Calculated properties

Formula & Case & Theory & Remark & Result \\
\hline
gaseous Si(SH)4⁺ & doublet, cation of: tetrakis(sulfanyl)silane & ωB97X-D3(BJ) & - & ZPE correction 1.122 eV \\
Sr–Au pair (neutral atoms, isolated) & most stable electronic state found, E = 0 for the dissociated atoms & scalar-relativistic PBE0 & not checked against measurements & interatomic potential energy U(r) at r = 2.4 Å -1.777 eV \\
α-cristobalite SiO2(101) with 4.9 single silanols per nm² & O atom (bonded to Mo) of intact adsorbed MoOCl4, coverage 0.61 per nm² & HSE06 ΔSCF on r2SCAN+rVV10 geometries & its lab check passed, but had no case like this & O 1s core-level binding energy (CLBE, from the surface's pre-adsorption vacuum level, aligned to one measured peak) 538.13 eV; O 1s BE shift from the substrate signal 0.18 eV \\
abstraction Nb(CH3O)5(g) + H(g) → Nb(CH3O)4(HCHO)(g) + H2(g) & - & ωB97X-D3(BJ) & - & d(C-H) for the reacting bond of reactant 1 1.10 Å; MBO(C–H) for the reacting bond in the first reactant 0.96; Hirshfeld stockholder charge of the first reactant's niobium atom 1.00 e; first-reactant Hirshfeld net charge on the reacting C -0.03 e \\